According to ωB97M-V/SMD//B3LYP-D4, the wet-etch step in which aqueous NH2O⁻ breaks the Si-H bond in silicon native oxide (modeled as the cluster Si(OSiH3)3-H) (3 extra explicit H2O, [etchant] = 1 M, associative pathway) (remark: this method missed its lab check; in ωB97M-V/SMD it lies below a neighboring minimum, so is no barrier from that side) has a ΔG‡(TS1) vs. separated reactants (Si–O formation, 25 °C) of 30.0 kJ/mol. At the optB88-vdW//rev-vdW-DF2 level, SiClI3_ads → SiClI2_ads + I_ads on silicon-terminated NbSi2(10-12) (remark: the same calculation in rev-vdW-DF2 missed its lab check; the surface itself rearranges) shows a reaction barrier measured from the adsorbed reactant of 0.06 eV and an apparent activation barrier, referenced to the gas-phase reactant of -0.84 eV. According to r²SCAN+rVV10, one Li atom on free-standing graphene with a four-atom hole (one C and its three neighbours) (where it lands) has a Bader charge on the Li atom of 0.93 e, a Hirshfeld spin population of Li, N↑ − N↓ of 0.00 Bohr magnetons, a net magnetic moment (spin) of 0 Bohr magnetons and a nearest-neighbor Li–C distance of 2.39 Å. According to ωB97X-D3(BJ), gaseous Ir(hfac)(CO)2⁺ (doublet, cation of: dicarbonyl(hexafluoroacetylacetonato)iridium) has an Ir(center)–O(ligand) distance of 2.008 Å, an Ir(center)–C(ligand) distance of 1.936 Å, a C–Ir–C interatomic angle of 93 degrees, a smallest angle subtended at iridium by its carbon and oxygen neighbours of 89 degrees, a ∠(C–Ir–O)_max of 178 degrees and an O–Ir–O interatomic angle of 90 degrees. According to r²SCAN-D4/SMD//B3LYP-D4 with 12 explicit outer waters, the aqueous equilibrium [CdCl3(H2O)3]⁻ ⇌ [CdCl3(OH)(H2O)]²⁻ + H2O + H⁺ (remark: the same calculation in ωB97M-V/SMD missed its lab check; the method's mean absolute error on like measurements is 2.6 log units) has a pK_a at 25 °C of 8.8. At the r²SCAN+rVV10 level, the band of the antisymmetric C-H stretch of CH3 bonded to Si (4 modes per cell) at the reacting site after the step N-H* + SiMe3Cl → N-SiMe2Cl* + CH4 on β-Si3N4(0001) (NH2: 6.0 nm⁻², NH: 6.0 nm⁻²) (cell area 1.5 nm²) (remark: such values missed their lab check in r2SCAN+rVV10; the product may have lower forms) shows a min. harmonic freq. in the band of 3094 cm^-1 and a maximum harmonic wavenumber among the band's modes of 3115 cm^-1. At the optB88-vdW level, C (carbon) (space group P63/mmc, hexagonal) (graphite-type structure, uniaxial tension along [2-1-10], all other stress components relaxed) shows a σ_true (tension, ε = 15%) of 97.0 GPa, a σ_true (tension, ε = 17.5%) of 103.8 GPa, a σ_true (tension, ε = 18.8%) of 107.0 GPa, a σ_true (tension, ε = 20%) of 109.2 GPa, a σ_true (tension, ε = 22.5%) of 112.2 GPa and a σ_true (tension, ε = 25%) of 112.9 GPa. According to r²SCAN+rVV10, bare rutile GeO2(110) with atomic Cl adsorbed (0.93/nm² coverage) has a min. d(Cl–Ge), adsorbate Cl to surface Ge of 2.35 Å. According to optB88-vdW//rev-vdW-DF2, adsorbed CNH on Hf/N-terminated HfN(100) (remark: the same calculation in rev-vdW-DF2 missed its lab check; the program warned about an electronic state) has an energy of formation from CH4(g), NH3(g) and H2(g) of 1.66 eV. At the r²SCAN+rVV10 level, H adsorbed on Ge(111):Cl, one Cl per top Ge atom (0.80/nm² coverage) (remark: distant slab atoms move, so it may depend on the cell's size; at best metastable, as a reacted form is lower in r2SCAN+rVV10) shows a net atoms-in-molecules (Bader) charge on the adsorbate of -0.26 e, an adsorption-induced vacuum level shift of 0.00 eV and a magnitude of the net Hirshfeld spin moment on the adsorbate of 0.04 Bohr magnetons. According to RPBE on rescaled rev-vdW-DF2 geometries, stepped Ir(211) with one Ir atom at a depth of 4.6 Å replaced by Cl (remark: the same calculation in rev-vdW-DF2 missed its lab check on pure metals) has an incorporation energy of Cl in place of Ir (Cl supplied by gaseous HCl minus ½ H2, displaced atom going to crystalline Ir) of 5.41 eV. According to RPBE//r²SCAN+rVV10, the reaction Mo(CO)6 → Mo(CO)5* + CO (neutral ligand's displacement) on α-cristobalite SiO2(101) with 4.9 single silanols per nm² (1.63 nm² cell) (remark: not checked against measurements) has a pre-reaction adsorption energy, negative when bound of 0.31 eV, an energy of the separated products relative to the separated reactants of 1.17 eV, an E(adsorbed products) − E(separated reactants), before desorption of 1.30 eV and a desorption energy of the gas-phase product of -0.12 eV.